Calculated properties

compound & space group & system & method & remark & result \\
\hline
PbZnS2 & P3m1 & - & r2SCAN meta-GGA & - & average volume per atom 26.2 Å3/atom \\
MgSnO$_{2}$ & P2$_{1}$/m & on the lattice of CdSnO2 & rev-vdW-DF2 & - & calculated E$_{gap}$ 1.90 eV \\
PtPdNi2Ge4 & Pm & - & vdW-DF-cx & doubtful: it includes the strain energy of another functional's geometry & ΔH$_{f}$ -0.33 eV per atom \\
In$_{3}$GaSe$_{4}$ & P3m1 & -1% uniaxial strain along [11-20] & PBE+D3(BJ) & - & average transverse strain 0.234 % \\
SnPtS$_{4}$ & C2/m & -2% biaxial strain in the (100) plane & PBE+D3(BJ) & - & first-shell S bond distance (max.) 2.544 Å; strain perpendicular to the (100) plane 2.678 % \\
In$_{2}$GaPSb$_{2}$ & Imm2 & +3.6% shear strain between [100] and [001] & DFT-LDA & - & energy difference ΔE with respect to the unstrained lattice 4.223 meV/atom; τ 1.304 GPa \\
Ba$_{3}$B$_{2}$N$_{4}$ (barium nitridoborate) & P2$_{1}$2$_{1}$2$_{1}$ & +2.4% biaxial strain in the (001) plane, other dimensions held & DFT (PBEsol) & - & average in-plane stress (tensile positive) 2.959 GPa \\
Ge3SiO8 & P2/m & +2% biaxial strain in the (100) plane, other dimensions held & GW (G0W0@PBE) & - & calculated E$_{gap}$ 3.86 eV \\